Computed values

formula & symmetry & system & theory & remark & result \\
\hline
4H-SiC & - & vacancy-H pair (v$_\text{C}$–H$_\text{i}$), 4H polytype, charge +3, C1 but nearly Cs symmetry, local vibrational mode: the only one & HSE06 at r2SCAN's lattice & may lie within the host's longitudinal optical band & harmonic vibrational frequency 1048 cm^-1 \\
Ru(CH$_{2}$C(CH)CH$_{2}$)(CO)$_{3}$(ads) → Ru(CO)$_{3}$(ads) + CH$_{2}$C(CH)CH$_{2}$(ads) on Ru(10$\bar{1}$5) & - & - & harmonic transition-state theory on RPBE//rev-vdW-DF2 & the barrier may be too low, as DFT didn't follow the whole path & 200 °C forward rate constant, log10(k/s⁻¹) 7.1; 300 °C forward rate constant, log10(k/s⁻¹) 8.1; 400 °C forward rate constant, log10(k/s⁻¹) 8.8; log10 of the backward rate constant in site⁻¹ s⁻¹ at 300 °C and unit coverages 3.4 \\
α-cristobalite SiO$_{2}$ cut along the (101) plane and hydroxylated to 4.9 Q³ Si–OH groups per nm² & - & etch step (*O)3Si(SH) + HF(g) → (*O)3SiF + H2S(g) (HF replacing SH), 1.63 nm² cell & r2SCAN+rVV10 & - & ZPE correction to the activation energy from the adsorbed state -0.09 eV; ZPE(TS) − ZPE(separated reactants) -0.03 eV; ZPE correction to the reactant adsorption energy 0.06 eV; zero-point contribution to ΔE$_{rxn}$ from separated reactants to separated products -0.03 eV \\
Ir & No. 225 & C hopping between interstitial positions & r2SCAN+rVV10 + harmonic transition-state theory on rescaled r2SCAN geometries and vibrations & the same calculation in r2SCAN missed its lab check on diffusivities & log₁₀ D (D in m²/s) at 100 °C -27.6; log₁₀ D (D in m²/s) at 400 °C -18.0; log₁₀ D (D in m²/s) at 800 °C -13.6; activation energy for diffusion from the Arrhenius slope at 400 °C 1.59 eV; common logarithm of the diffusion frequency factor D₀ in m²/s at 400 °C -6.2 \\
Zn$_{2}$Ta & No. 194 & r2SCAN structure & DFT-r2SCAN & - & ρ₀λ product along a (constant mean free path approximation) 31.6 ×10⁻¹⁶ Ω m²; ρ₀λ product along c (constant mean free path approximation) 21.2 ×10⁻¹⁶ Ω m²; resistivity-mean free path product ρλ in the constant-λ approximation (from the orientationally averaged conductivity) 27.2 ×10⁻¹⁶ Ω m² \\
adsorbed Mo3 cluster on fully passivated Si(100)-(2×1) with one Si–OH and one Si–H bond per dimer and every OH on the same side of the dimer row & - & lowest form found, including any reaction with the surface & r2SCAN+rVV10 & an atom lies within the surface; it reacts with the surface, and a lower structure may well be missing & closest Mo···Mo contact within the cluster 2.34 Å; nearest-neighbor distance to a surface H atom 1.70 Å; sum of the Hirshfeld spin moments of the cluster atoms 0.0 μ_B; adhesion energy relative to the free cluster frozen in its supported geometry (positive = bound) 8.14 eV \\
Al(CH$_{3}$)ClF adsorbed on the (110) facet of Al$_{3}$Ta with Al as the terminating layer & - & - & r2SCAN+rVV10//rev-vdW-DF2 & the same calculation in rev-vdW-DF2 missed its lab check & adsorption energy, with more negative values meaning stronger binding -2.26 eV; E$_{f}$ [Al(s)/CH$_{4}$(g)/HCl(g)/HF(g)/H$_{2}$(g) references] -4.05 eV \\
amorphous form of InGaZnO$_{4}$ & - & O atom (of a hydroxyl; neighbours Ga at 1.93 Å (which has 4 O), Ga at 1.95 Å (5 O); H at 0.978 Å; 0.98 Å from the defect) at interstitial H (charge +1; as a hydroxyl; nearest metals Ga at 2.4 Å, Ga at 2.5 Å, Zn at 2.7 Å, Ga at 3.0 Å and Ga at 3.1 Å), 1 eV broadening, energy scale calibrated to ZnO's measured peak & LAK with a full core hole on r2SCAN geometries & such values missed their lab check; a learned potential made the glass & onset energy of the oxygen K-edge NEXAFS spectrum at the 0.25 Mb level 534.47 eV; centre of gravity of the oxygen K-edge X-ray absorption spectrum over 528–548 eV 539.14 eV; position of the 1st of 2 absorption peaks at the O K edge 536.9 eV; absorption peak position E$_{peak}$ at the O K edge (peak 2 of 2) 538.6 eV \\
wurtzite AlN alloyed with La at 16.7% of the cation sites & - & (0001) film at +3% biaxial strain, one quasi-random Al40La8N48 cell, lowest unconstrained path found for polarization reversal in 48 formula units & DFT-r2SCAN & not checked against measurements & energy barrier to polarisation reversal, ΔE$_{b}$ 32.7 meV per formula unit \\
H$_{2}$SO$_{4}$-aided B-O hydrolysis step in the aqueous etching of borosilicate glass (cluster model B(OH)$_{2}$-OSi(OH)$_{3}$) & - & 3 further explicit waters, etchant at 1 mol/L, its parts already together, associative path & ωB97M-V/SMD//B3LYP-D4 & this method missed its lab check; the change with temperature is unreliable & largest free energy barrier at 80 °C measured from the reactants or any preceding minimum 69.7 kJ/mol; lg(k/s⁻¹) per bond from Eyring theory at 80 °C and c(preassociated etchant) = 1 mol/L 2.6; largest free energy barrier at 160 °C measured from the reactants or any preceding minimum 87.2 kJ/mol; lg(k/s⁻¹) per bond from Eyring theory at 160 °C and c(preassociated etchant) = 1 mol/L 2.4 \\
near-interface V_O in a SiO$_{2}$/Si$_{3}$N$_{4}$ stack & - & 0.2 Å into the amorphous SiO2 from interface 2, at a site bonded to 2 Si, Fermi level at the VBM of amorphous Si3N4, against O2 molecules & DFT-r2SCAN & one site in one model; not checked against measurements & formation energy for a defect charge of 0 4.65 eV \\
amorphous In-Ga-Zn oxide (In:Ga:Zn = 1:3:2) & - & In atom (neighbours O at 1.98, 2.07, 2.11 and 2.11 Å; nearest metal Zn at 3.07 Å; 2.64 Å from the defect) at an O vacancy (charge +1; the missing O was bonded to 1 In, 1 Ga and 2 Zn; nearest metals Ga at 1.6 Å, Zn at 1.8 Å, In at 2.6 Å, Zn at 2.8 Å and Ga at 3.4 Å) & HSE06 on r2SCAN geometries & not checked against measurements; a learned potential made the glass; this method's Ga and In couplings were 30 to 70% too small in two measured radicals; the isotropic part lacks core polarization; this form is never the stable one in HSE06 & A$_{iso}$(¹¹⁵In) -28.7 MHz; ¹¹⁵In hyperfine interaction along the principal axis of weakest coupling -26.2 MHz; principal value of A(¹¹⁵In) with the second-largest magnitude -29.6 MHz; ¹¹⁵In A-tensor principal value (largest by absolute value) -30.2 MHz \\
amorphous Si$_{3}$N$_{4}$ with 4.3×10¹⁴ cm⁻² NH$_{2}$ and 4.3×10¹⁴ cm⁻² NH & - & reaction Ru(PhEt)(Et-chd) → Ru(PhEt)* + Et-chd (Ru(PhEt)(Et-chd) = (1-ethyl-1,4-cyclohexadiene)(ethylbenzene)ruthenium), 1.16 nm² cell, gas at 10 Pa & transition-state theory on r2SCAN+rVV10 & this method missed its lab check on sticking probabilities; a lower path may exist; an approximate top, which may be no true saddle; crowded by its periodic images; its edge-sharing tetrahedra may be unusually reactive; one patch of a glass that a learned potential made; the slab has a lower form & log10 of the net rate per site in s⁻¹ at 150 °C, ignoring competing reactions -13.9; log10 of the net rate per site in s⁻¹ at 250 °C, ignoring competing reactions -10.6; log10 of the net rate per site in s⁻¹ at 350 °C, ignoring competing reactions -8.7; log10 of the net rate per site in s⁻¹ at 450 °C, ignoring competing reactions -7.3 \\
NiSi & No. 62 & P randomly substituted for Si, 6.2 per 100 lattice sites, or 12% of the Si sites & DFT-PBEsol & - & density ρ 6.13 g/cm^3; volume dilatation referred to a perfect lattice of as many sites (uncertain by no less than 0.5 percentage points) -0.3 % \\
gas-phase dissociative ionization e⁻ + AlMe(OH2) → AlMe⁺ + H2O + 2 e⁻ & - & - & PBE0-D3(BJ)//ωB97X-D3(BJ) & not checked against measurements & E$_{th}$ (thermochemical, 0 K) 7.95 eV \\
clean Co(0001) surface & - & C atom (in C4H4S; bonded to H and C, and to 3 Co of the surface) of reacted thiophene (rearranged), coverage 1.19 per nm² & r2SCAN on r2SCAN+rVV10 geometries & other products may be lower & Bader effective charge of carbon in the ground state -0.44 e; Bader charge on C in the core-hole state, including the charge of the hole -1.22 e; adsorbate Bader electron gain in the core-hole state (overstates charge transfer) 0.99 \\
TiO$_{2}$ in the rutile structure with Mg on 1 of the Ti sites and 1 O site left vacant in 8 formula units & - & lowest arrangement found, (110) film at -2% biaxial strain, space group Cm, the ideal rutile cell's axes a ≤ b, single domain at 0 K and fixed strain & DFT (LDA) & the same calculation in r2SCAN+rVV10 missed its lab check; for one orientation of the dopants; the cell is polar, so this may be a frozen ferroelectric's response; undoped rutile TiO2 comes out much too soft & mean zero-frequency dielectric permittivity ε(0) 46.8; static out-of-plane permittivity 68.6; static ε$_{r}$ (E ∥ a) 49.6; static permittivity ε$_{b}$ 49.6; static permittivity ε$_{c}$ 41.3 \\
a (001) superlattice of rutile TiO2 and SiO2 & - & 7 and 1 cation planes in turn, stress-free, space group C2/m & DD-PBE0 on r2SCAN+rVV10 geometries & not checked against measurements & calculated band gap 3.05 eV \\
AlNi & No. 221 & missing Al atom & RPBE & the same calculation in r2SCAN missed its lab check on diffusion in compounds; its lowest form is Ni vacancy plus Ni on Al's site & defect formation energy (effective), E$_{f}$^eff, for the on-stoichiometry crystal at 300 °C 1.14 eV \\
the D023 Al3Zr(114) / 7.7 O atoms per nm² / D023 Al3Zr(114) junction & - & listed from the bottom up, close-packed rows parallel, the two leads aligned & RPBE & the same calculation in r2SCAN missed its lab check; an idealized interface; the parted faces rebuild & work of separation along the weakest cleavage plane 1.14 J/m2 \\
B at an interstitial site in the Σ3(111)[1$\bar{1}$0] symmetric tilt grain boundary of bcc W & - & one B atom per 0.17 nm² of boundary, pulled along its normal at 0 K with the lateral lattice held, 30-site bicrystal 4.5 Å across at its narrowest with boundaries 14 Å apart, strain counted from the clean bicrystal's length, tension positive & DFT-r2SCAN & - & normal stress at 18% strain 41.5 GPa; normal stress at 21% strain 44.0 GPa; normal stress at 22.5% strain 44.8 GPa \\
polar orthorhombic (Pca21) ZrO2 with Y on 3.12% of the cation sites and Nb on 3.12% of the cation sites & - & stress-free, one quasi-random Zr30YNbO64 cell, single domain, axis 1 the long one and 3 along the polarization as counted from fluorite & r2SCAN+rVV10 & not checked against measurements & piezoelectric constant e$_{33}$ -1.70 C/m2; piezoelectric constant e$_{31}$ -1.83 C/m2; piezoelectric constant e$_{32}$ -1.95 C/m2; piezoelectric constant e$_{15}$ -0.27 C/m2; piezoelectric constant e$_{24}$ 0.76 C/m2 \\
clean Cu(111) surface & - & reaction HfCp(NMe2)3 → C11H22HfN3* + H* (by C-H scission; HfCp(NMe2)3 = (cyclopentadienyl)tris(dimethylamido)hafnium) at a full inhibitor layer of 1,2,4-triazole (bound by triazole → C2H2N3* + ½ H2; 5.4 per nm²), less one molecule per cell,, 1.48 nm² cell & r2SCAN+rVV10 & the inhibitors move aside, over an unknown barrier & reacting C-H distance at the transition state 1.57 Å; reacting H-Cu distance at the transition state 1.95 Å; reacting C-Cu distance at the transition state 2.88 Å \\
SiGe (F-43m) with 6.25% of the Si atoms replaced by Tl (1.5×10²¹ cm⁻³) & - & ordered alloy, periodic array of neutral dopants, at the undoped r2SCAN lattice, no spin-orbit coupling & TASK on r2SCAN geometries & not checked against measurements & VBM shift upon doping, with host-core alignment 0.350 eV; unfolded weight at the valence band edge E$_{v}$ 82 %; proportion of the VBM wavefunction residing on Tl 8.6 %; dopant-induced CB edge shift (host-core reference) 0.107 eV; unfolded spectral weight of the conduction band minimum 95 %; proportion of the CBM wavefunction residing on Tl 2.8 % \\